First-principles data

YbCuPbSe$_3$ [Cmcm, No. 63], neutral $\mathrm{Pb_{Yb}}$ center, supercell of 36 atoms
functional: r²SCAN
mean density of states in a window of roughly ±0.4 eV centred on E$_F$: 1.737 states/eV per atom

Mg$_3$Au$_2$Zn$_2$ [Cmmm, No. 65], neutral $\mathrm{V_{Au}}$ center, vs. pure elements, 28 atoms/cell
functional: MS1
remark: doubtful: it includes the strain energy of another functional's geometry
formation energy E$_f$: 1.77 eV

AgInSn [F$\bar{4}$3m, No. 216]
functional: PET-MAD-S 1.6 (machine-learned potential)
formation energy: 0.03 eV/atom

molybdenum(VI) oxide [Cc, No. 9]
functional: LDA
remark: doubtful: it includes the strain energy of another functional's geometry
formation energy: -2.28 eV/atom
experimental value: MoO3 (Pnma): formation enthalpy = -712 kJ/mol (298 K)

CaB$_2$C$_2$ [I4/mcm, No. 140], $\mathrm{Y_{Ca}}$ center, 1 of 8 replaced
functional: GGA-PBEsol
substitution energy: -0.85 eV

Au2Cu8Ge [C2/m]
functional: r²SCAN
formation energy: 0.04 eV/atom

zinc silicate [I$\bar{4}$2m, No. 121]
functional: HSE06
lattice parameter a: 4.759 Å
lattice parameter c: 7.739 Å
density: 4.222 g/cm^3
average nearest-neighbor distance ⟨d$_{NN}$⟩: 1.732 Å
shortest nearest-neighbor distance: 1.631 Å
experimental value: Zn2SiO4 (willemite, R-3): density = 4 g/cm³ (specific gravity)

PtCu [Pmc2$_1$, No. 26], $\mathrm{Au_{Pt}}$ center (next to 9 Cu and 3 Pt), 1 of 12 replaced
functional: HSE06
substitution energy: 0.18 eV

RaO [Fm-3m], (110) surface, 4.0 Å film
functional: SCAN+rVV10
calculated E$_{gap}$: 1.96 eV

TiW$_2$Mn [F$\bar{4}$3m, No. 216], (110) slab, 6.5 Å slab
functional: GGA-PBEsol
work function: 4.78 eV

tritin tetroxide [P2$_1$/c, No. 14], $\mathrm{Cd_{Sn}}$ center (6-fold site), 1 of 12 replaced
functional: LDA
remark: doubtful: it includes the strain energy of another functional's geometry
substitution energy: 3.88 eV

Ta$_3$NbV [C2/m, No. 12], (100) slab, 19.8 Å slab
functional: LDA
work function: 3.62 eV

Ba$_2$ZnO$_3$ [C2/c, No. 15], $\mathrm{Sc_{Ba}}$ center (site 2 of 2), 1 of 8 replaced
functional: rVV10
remark: doubtful: it includes the strain energy of another functional's geometry
substitution energy: 0.51 eV

CdZn$_4$S$_3$Te$_2$ [Imm2, No. 44]
functional: GGA-PBEsol
calculated minimum direct band gap: 0.743 eV

Co$_2$PtNi$_8$ [C2/m, No. 12], (001) slab, 5.4 Å slab
functional: BEEF-vdW
magnetization M: 0.87 μB per atom

Ca$_3$PdCu [P2$_1$/m, No. 11], (010) slab, 8.3 Å slab
functional: GGA-PBEsol
work function: 2.98 eV

Chevrel-phase NaMo$_6$Se$_8$
functional: LDA
mean density of states in a window of roughly ±0.4 eV centred on E$_F$: 0.507 states/eV per atom

elpasolite cesium sodium bismuth chloride, $\mathrm{I_{Cl}}$ center, 1 of 18 replaced
functional: HSE06
lattice parameter a: 11.07 Å
average distance from the impurity site to the 2 nearest atoms: 3.063 Å
relative change in volume per atom: 2.736 %

Sn$_2$TiTe$_3$Se$_3$ [P1, No. 1]
functional: MACE-MPA-0 (machine-learned potential)
remark: doubtful: it includes the strain energy of another functional's geometry
formation energy: -0.44 eV/atom

BaPt$_4$Si$_4$, (100)-oriented slab, ~13 Å thick, indexed on the ordered crystal's axes, outermost Pt replaced by Ir
functional: GGA-PBEsol
work function: 4.19 eV

Mg$_3$ZnIn$_2$ [P4/mmm, No. 123]
functional: r²SCAN
lattice parameter a: 3.148 Å
lattice parameter c: 12.67 Å
density: 4.868 g/cm^3
average nearest-neighbor distance ⟨d$_{NN}$⟩: 2.997 Å
shortest nearest-neighbor distance: 2.847 Å

RbTlS [C2/m], neutral Tl-on-S antisite, 36-atom cell
functional: r²SCAN
net spin magnetisation per cell: 1 μB
largest local spin magnetic moment μ$_{spin}$: 0.184 μB

NiAu$_4$Sn$_{10}$ [R$\bar{3}$m, No. 166]
functional: GGA-PBEsol
remark: without LO-TO splitting
maximum zone-center phonon frequency (no LO-TO splitting): 172 1/cm

NiCuAl4 [P-3m1], neutral Cu vacancy, 24-atom cell, from the pure elements
functional: PET-OMat-S (machine-learned potential)
formation energy E$_f$: 1.06 eV